First-principles data

Q: What does one-shot HSE06 on r²SCAN+rVV10 orbitals and geometries give for a freestanding (11$\bar{2}$0)-oriented film of wurtzite AlN (P63mc, 10 cation layers thick) (NH$_3$ coverage of 1 per 27 Å² on each side) (remark: this method missed its lab check; sensitive to the arrangement of H; the k-mesh can miss a band edge)?
A: The ionization energy from the bulk VBM averaged over both surfaces is 6.51 eV.

Q: What does PBE0-D3(BJ)/SMD//B3LYP-D4 give for the Si–H bond-breaking reaction of Si(OSiH$_3$)(SiH$_3$)$_2$–H, a cluster model for native SiO_x on Si, with OH⁻(aq) (1 M etchant, 3 more waters treated explicitly, associative channel) (remark: this method missed its lab check)?
A: The Gibbs energy change ΔG for forming the prereaction complex from the separated reactants at 25 °C is 36.8 kJ/mol, the Gibbs free energy of the intermediate (adduct) relative to the separated reactants at 25 °C is 15.9 kJ/mol, the ΔG(separated reactants → TS2) at 25 °C (2 H transfers with Si–H bond breaking) is 34.9 kJ/mol and the G(product complex) − G(separated reactants) at 25 °C is -81.4 kJ/mol.

Q: What does r2SCAN give for a single Si self-diffusion hop by the vacancy mechanism in ScSi (scandium monosilicide) in Cmcm, orthorhombic (migration path of 3.67 Å, initial-to-final site vector (0, 0, -1) in crystal coordinates) (remark: not checked against measurements; not relaxed in its magnetic state)?
A: The activation barrier for the jump is 3.38 eV.

Task: estimate the LAK on r²SCAN geometries result for an O atom (bonded to 2 In and 1 Ga at 1.87 to 2.10 Å) in amorphous InGaZnO4 of low density (5.53 g/cm³) (defect-free, quenched sample 2) (remark: such values missed their lab check; a learned potential made the glass).
Answer: nuclear quadrupole coupling constant C_Q of ¹⁷O 3.17 MHz

Task: estimate the RPBE on r²SCAN+rVV10 geometries result for one Bi atom on a free-standing octahedral (1T) SnS$_2$ monolayer missing one S atom from the upper face and a nearest S atom from the lower face (remark: not checked against measurements).
Answer: permeation barrier across the sheet, referenced to the landing site 1.91 eV and energy barrier for passing through the monolayer from its lowest-energy site 1.91 eV

Task: estimate the r²SCAN ΔSCF on r²SCAN+rVV10 geometries result for an O atom (in ClMoO2; bonded to Mo, and to Hf of the surface) of reacted MoO2Cl2 (split into ClMoO2 (on Hf and O) and Cl (on Hf)) on bare monoclinic HfO2(001) (coverage 0.95 per nm²) (remark: not checked against measurements; the surface is metastable, as it has a lower form; other products may be lower).
Answer: O 1s core-electron binding energy shift (ΔCEBE) relative to O bound to Mo in an isolated MoO$_2$Cl$_2$ molecule -2.12 eV, O 1s BE shift, initial-state part (reference: O bonded to Mo in gas-phase MoO$_2$Cl$_2$) -0.87 eV and final-state relaxation contribution to the O 1s chemical shift from oxygen bonded to molybdenum in the free MoO$_2$Cl$_2$ molecule -1.25 eV

Task: estimate the HSE06-D3(BJ)//r²SCAN+rVV10 result for the reaction Ni* + 2 F* + Hacac(g) → Ni vacancy + NiF(acac)(g) + HF(g) at a top Ni atom (originally bonded to 5 F) on NiF2(110) (1.20 nm² cell) (remark: r2SCAN+rVV10 missed its lab check on which materials etch).
Answer: overall energy of reaction per atom etched 4.33 eV

Q: What does optB86b-vdW on r²SCAN geometries give for solute Ti atoms in RuAl (ruthenium aluminide) in Pm$\bar{3}$m, cubic (element-rich limits at μ$_i$ = μ$_i$(pure element) or where a vacancy formation energy reaches zero, other compounds neglected) (remark: the same calculation in r2SCAN missed its lab check; this route is in doubt)?
A: The activation energy for Ru-vacancy-mediated diffusion at equilibrium under Ru-rich conditions, referenced to the most stable site is 5.56 eV, the activation energy for Al-vacancy-mediated diffusion at equilibrium under Ru-rich conditions, referenced to the most stable site is 5.71 eV, the activation energy for Ru-vacancy-mediated diffusion at equilibrium under Al-rich conditions, referenced to the most stable site is 2.37 eV and the activation energy for Al-vacancy-mediated diffusion at equilibrium under Al-rich conditions, referenced to the most stable site is 7.55 eV.

Q: What does B3LYP-D4/C-PCM give for the transition state in the aqueous oxidation of the Si-Si bond of SiH2(SiH3)-SiH3 (a cluster model of silicon) by H2O2 with HF (3 further explicit waters, etchant at 1 mol/L, its parts already together, one-step oxidation; at this point: 2 Si-O bonds form, Si-Si breaks, O-O breaks and 2 H transfers)?
A: The Si–Si_LG distance (LG: leaving group) is 2.453 angstrom, the magnitude of the imaginary frequency ν‡ is 553 cm⁻¹, the Si···O distance for the bond being formed is 2.590 angstrom and the angle between the incoming and leaving groups at the reaction center is 43 degrees.

Q: What does transition-state theory on ωB97M-V//r²SCAN+rVV10 give for the reaction OctPO3H2 → C8H18O3P* + H* (by O-H scission, opening one of the surface's Si-O bonds; OctPO3H2 = octylphosphonic acid) on amorphous SiO2 with 4.1 OH per nm² (2.90 nm² cell, gas at 10 Pa) (remark: r2SCAN+rVV10 missed its lab check on sticking probabilities; a lower path may exist; one patch of a glass that a learned potential made; the product can fall back, so it assumes a further step that takes 1 s; the slab has a lower form)?
A: The lg(r$_{net}$ / s⁻¹) per site, competing pathways excluded, T = 150 °C is 2.0, the lg(r$_{net}$ / s⁻¹) per site, competing pathways excluded, T = 250 °C is 0.8, the lg(r$_{net}$ / s⁻¹) per site, competing pathways excluded, T = 350 °C is -2.1 and the lg(r$_{net}$ / s⁻¹) per site, competing pathways excluded, T = 450 °C is -4.3.

Q: What does PBE0-D3(BJ)//ωB97X-D3(BJ) give for the gas-phase dissociative ionization e⁻ + SiH2(tBu) → SiH2⁺ + tBu + 2 e⁻ (remark: not checked against measurements)?
A: The minimum energy thermochemically required for the reaction at 0 K is 11.36 eV.

Task: estimate the HISS result for an interstitial ruthenium atom in alpha-aluminum oxide in R$\bar{3}$c, rhombohedral (total magnetization (μB): 1 for q = +3, 0 for q = +2, metastable minimum for q = +3) (remark: such values missed their lab check).
Answer: structural relaxation energy of the q = +3 state from the atomic positions of the q = +2 state 1.16 eV, S (q = +3, from the q = +2 geometry) 13, effective phonon energy ħΩ in charge state +3, along the +3/+2 configuration coordinate 81 meV, structural relaxation energy of the q = +2 state from the atomic positions of the q = +3 state 1.18 eV, S (q = +2, from the q = +3 geometry) 13 and effective phonon energy ħΩ in charge state +2, along the +3/+2 configuration coordinate 82 meV

Task: estimate the r²SCAN+rVV10 result for one NH3 molecule in organosilicate glass (SiCOH) with CH2 as a quarter of its bridges (modelled as Si32C16O48H32) (at one cell's bottleneck, centred 1.92 Å from the nearest atom of the undisturbed glass, closest contact H to H 1.93 Å, at the transition state) (remark: the glass is a bond-switching model; a lower path may be missing; the top is approximate, as no saddle converged).
Answer: q$_{Bader}$(molecule) 0.05 e, maximum intramolecular bond length d$_{max}$ 1.023 angstrom, maximum displacement magnitude among the glass matrix atoms 1.57 angstrom and host strain energy 1.43 eV

Q: What does r²SCAN+rVV10 give for OH adsorbed on hydroxylated β-Ga2O3(010), with 5.8 terminal OH and 5.8 bridging OH per nm² (not dissociated, surface concentration 0.73E14 cm-2)?
A: The shortest interfacial O-Ga bond, adsorbate O to substrate Ga is 1.98 angstrom, the shortest H···O hydrogen-bond distance in O-H···O, adsorbate as donor is 2.02 angstrom and the largest change in d(O–H) from the free to the adsorbed molecule is 0.008 angstrom.

Q: What does TASK on r²SCAN geometries give for SiGe (F-43m) with P on 3.12% of the Ge sites (7.3×10²⁰ cm⁻³) (ordered alloy, periodic array of neutral dopants, at the undoped r2SCAN lattice, no spin-orbit coupling) (remark: not checked against measurements)?
A: The E$_c$(L) − E$_{CBM}$ in the undoped host is 0.541 eV and the change in L-valley energy upon doping, measured from the conduction band edge is 0.010 eV.

Q: What does HISS give for an H interstitial near the Al$_2$O$_3$/Al$_{0.25}$Ga$_{0.75}$N(0001) interface (5.0 Å into the Al0.25Ga0.75N from interface 2, the N face, (000-1), of Al0.25Ga0.75N against Al2O3, bonded to 1 Ga + 1 N at charge +1, bonded to 1 Al + 2 Ga at charge -1) (remark: one site in one model; a metastable level in HSE06; the same calculation in HSE06 missed its lab check)?
A: The E(+1/0) − E$_V$, with E$_V$ of Al$_{0.25}$Ga$_{0.75}$N is 4.31 eV and the E(0/-1) − E$_V$, with E$_V$ of Al$_{0.25}$Ga$_{0.75}$N is 2.45 eV.

Task: estimate the optB88-vdW//rev-vdW-DF2 result for the reaction C6H6* → cyclo[CCHCHCHCHCH]* + H* on Cu(111) (remark: the same calculation in rev-vdW-DF2 missed its lab check).
Answer: E$_{TS}$ − E$_{IS}$, with the adsorbed reactant as initial state 1.69 eV and E$_{TS}$ − E(gas-phase reactant) 1.01 eV

Task: estimate the HSE06 result for wurtzite GaN with Be on 25% of the cation sites and Hf on 25% of the cation sites (stress-free, one quasi-random Ga24Be12Hf12N48 cell, single domain) (remark: the same calculation in r2SCAN+rVV10 missed its lab check).
Answer: 33 component of the piezoelectric strain tensor d 10.7 pm/V, 31 component of the piezoelectric strain tensor d -3.6 pm/V, 15 component of the piezoelectric strain tensor d 0.1 pm/V and effective thin-film piezoelectric constant d33,f, clamped in plane, along c 7.49 pm/V

Q: What does scalar-relativistic Hartree-Fock give for an isolated pair of neutral Li and Sc atoms (lowest electronic state found, relative to the separate atoms) (remark: not checked against measurements)?
A: The pair interaction energy at an interatomic distance of 0.3 Å is 686.5 eV, the pair interaction energy at an interatomic distance of 0.35 Å is 477.7 eV, the pair interaction energy at an interatomic distance of 0.4 Å is 342.1 eV, the pair interaction energy at an interatomic distance of 0.45 Å is 252.4 eV, the pair interaction energy at an interatomic distance of 0.5 Å is 191.5 eV and the pair interaction energy at an interatomic distance of 0.6 Å is 118.8 eV.

Task: estimate the PBEsol result for polar Pca2₁ HfO$_2$ containing Sr on 3.12% of cation sites together with compensating O-site vacancies on 1.56% of O sites (0 GPa, Hf$_{31}$SrO$_{63}$ quasirandom supercell, single configuration) (remark: not checked against measurements).
Answer: mean high-frequency relative permittivity 5.08

Q: What does RPBE//r²SCAN+rVV10 give for the reaction Y* + CH3OH(g) → Y(OCH3)* + H* (on O) at a top Y atom (originally bonded to 5 O) on bare (111) facet of bixbyite-structured Y$_2$O$_3$ (surface area of 1.94 nm² per cell) (remark: not checked against measurements; a state may be metastable)?
A: The ΔE$_{rxn}$ for the ligand-uptake step is -0.02 eV.

Task: estimate the PBEsol on r²SCAN+rVV10 geometries result for perovskite (SrTiO$_3$)_8 containing 4 substitutional Ca at Sr positions (single SQS, (001) film under 0% biaxial strain, space group Pm, pseudocubic axes a ≤ b) (remark: this method missed its lab check; for one orientation of the dopants).
Answer: clamped-ion permittivity ε$_∞$,a 5.71, ε$_∞$ along b 6.10 and optical-frequency dielectric constant for E ∥ c 6.15

Task: estimate the r²SCAN on HSE06 geometries result for an interstitial carbon atom in monoclinic zirconium dioxide in P2$_1$/c, monoclinic (charge -1, spin 1/2, about C1 symmetry, nucleus: Zr with 7 O at 2.13 to 2.33 Å and 1 C at 2.19 Å, 2.19 Å from the atom with the most spin) (remark: this charge is never the stable one).
Answer: C$_Q$(⁹¹Zr) -21.2 MHz and site spin magnetisation (Voronoi-cell integration) 0.026 electrons

Task: estimate the optB88-vdW//rev-vdW-DF2 result for RuO$_2$* → RuO* + O* on Ru(0001) precovered with 3.9 CO/nm² (in-plane cell area 1.02 nm²) (remark: the same calculation in rev-vdW-DF2 missed its lab check on clean surfaces' barriers; any barrier to entering the layer is left out).
Answer: E$_{TS}$ − E(gas-phase reactant) -4.26 eV